Calculated properties

crystal & space group & system & method & remark & surface energy [J/m2] \\
\hline
MnFe3Si4 & R3 & (02-21) surface & r²SCAN & - & 2.0 \\
rhombohedral Ti3C2O2 & R-3m & (0001) face & r²SCAN+rVV10 & - & 0.2 \\
trigonal HfPt3Ag2Se6 & P-3m1 & (0001) face & r²SCAN+rVV10 & - & 0.5 \\
monoclinic BiLuLi2Te4 & P2/m & (001) face & r²SCAN+rVV10 & - & 0.3 \\
rhombohedral ordered SnSb0.5As0.5 & R-3m & (01-15) face & r²SCAN+rVV10 & - & 0.5 \\
rhombohedral RuMg2Cl6 & R-3 & (0001) face & r²SCAN+rVV10 & - & 0.1 \\
monoclinic Al3LiNa6Ge2O12 & Pc & (100) face & r²SCAN & may be polar & 1.9 \\
D03 WTa3 & Fm-3m & (210) face & r²SCAN & - & 3.0 \\